DFT results

| Crystal | Space group | Theory | Remark | Result | lab value |
|---|---|---|---|---|---|
| NbSe2Br2 | C2/m | HSE06 hybrid DFT | - | calculated direct gap E_g^dir 1.78 eV | - |
| ZrCuSb | P63/mmc | r2SCAN meta-GGA | - | total magnetic moment per atom 0.00 μB/atom | - |
| Cs3BAs2 | C2/c | r2SCAN+rVV10 | - | mass per unit volume 3.89 g/cc; energy relative to competing phases 35 meV atom⁻¹; cohesion energy 2.98 eV/atom | Cs3BAs2 (monoclinic): density 3.929 g/cm³ (single crystal, X-ray density) |
| TiCrH3 | R3m | r2SCAN meta-GGA | - | mass per unit volume 4.22 g/cc; cohesion energy 3.29 eV/atom; N(E_F) 0.182 per eV per atom | - |
| LuOI | C2/m | r2SCAN+D4 | - | total magnetic moment per atom 0.00 μB/atom | - |
| Rb2NaScCl6 | Fm-3m | HSE06 hybrid DFT | - | calculated energy gap 5.54 eV | - |
| Li10AuN3 | P-6m2 | r2SCAN+rVV10 | - | hole effective mass in the heaviest direction 2.88 m₀; splitting between the top two valence bands at the VBM 0.35 eV; closest approach in energy of the next band to the lowest conduction band in the vicinity of the CBM 1.18 eV; closest approach in energy of the top valence band to the next lower band around the VBM 0.16 eV; mean effective mass m* of the heavier charge carrier 1.55 m₀; contrast between electron and hole directions 16.6 | - |
| Cs4BaI6 | I4/mmm | DD-RSH-CAM with spin-orbit coupling | - | calculated energy gap 5.22 eV | - |
| LiCdGaF6 | P-31c | r2SCAN meta-GGA | - | mean atomic volume 11.3 Å^3/atom | - |
| Hf3CuH4 | P4/mmm | r2SCAN meta-GGA | - | mass per unit volume 11.70 g/cc; energy relative to competing phases 28 meV atom⁻¹; cohesion energy 4.47 eV/atom; N(E_F) 0.36 per eV per atom | - |
| RbReO3 | Pm-3m | DFT (PBEsol) | - | heat of formation -1.71 eV/atom | - |
| Mg2SnO4 | Cmmm | r2SCAN meta-GGA | or more | hole effective mass in the heaviest direction 50 m₀ | - |
| MgTcP | P4/nmm | r2SCAN meta-GGA | - | total magnetic moment per atom 0.00 μB/atom | - |
| rocksalt SnTe | Fm-3m | HSE06 hybrid DFT | - | calculated energy gap 0.17 eV | band gap 0.18 eV (NaCl type, at L) |
| TlCa2BiTe4 | Cmmm | r2SCAN meta-GGA | - | electronic part of the relative permittivity (ε_el) 14.54 | - |
| Nd3Y(BO3)4 | Pm | a learned potential, Reuss's bound at 300 K, on a structure that the potential relaxed and DFT didn't | - | MLIP-predicted bulk modulus (Reuss average) at room temperature 118.2 GPa | - |